{"formula": "Hf3NiGe3", "sg": "C2/m, #12", "xc": "r2SCAN meta-GGA", "lowest formation energy of an AB + BA antisite defect pair [eV]": 1.55}
{"formula": "Li2ZrN2", "sg": "P-3m1", "xc": "r2SCAN meta-GGA", "lowest formation energy of an AB + BA antisite defect pair [eV]": 2.73}